First-principles data

compound & symmetry & system & method & result \\
\hline
tetragonal Hf$_2$MoCo$_6$Al$_3$ & P4/mmm & +2.4% (001) biaxial strain & GGA-PBEsol & density of states N(E) averaged over approximately E$_F$ ± 0.4 eV 0.691 states/eV per atom; degree of spin polarisation around E$_F$ 4.52 %; highest spin moment of any atom 1.184 Bohr magnetons; average in-plane normal stress (+ tensile, − compressive) 6.069 GPa \\
rhombohedral Ta$_7$Pd$_6$ & R$\bar{3}$m & - & HSE12s & density of states N(E) averaged over approximately E$_F$ ± 0.4 eV 0.701 states/eV per atom \\